compound & space group & system & functional & result & observed \\
\hline
Zn$_{4}$S$_{3}$Se & P3m1, trigonal & -2% biaxial strain parallel to (0001) & PET-OMat-S (machine-learned potential) & strain energy per atom 7.585 meV atom⁻¹; mean in-plane stress σ$_{∥}$ (positive = tensile) -2.942 GPa & - \\
LiH & Fm-3m & -1% biaxial strain in the (111) plane & LDA & direction-averaged optical dielectric constant 4.917 & unstrained LiH (NaCl type, Fm-3m): electronic permittivity 3.6 (infrared reflectivity oscillator fit) \\